Simulation summary

compound  system  theory  remark  nearest-neighbor Ba-Te distance (charge state 0) [Å]  off-center displacement of Ba (charge state 0) [Å]  nearest-neighbor Ba-Te distance (charge state -2) [Å]  off-center displacement of Ba (charge state -2) [Å]  nearest-neighbor Ba-Te distance (charge state -3) [Å]  off-center displacement of Ba (charge state -3) [Å]
alpha-MoTe₂  barium-on-molybdenum substitution  r²SCAN+rVV10  this charge state isn't settled  3.09  0.09  3.09  0.04  3.08  0.04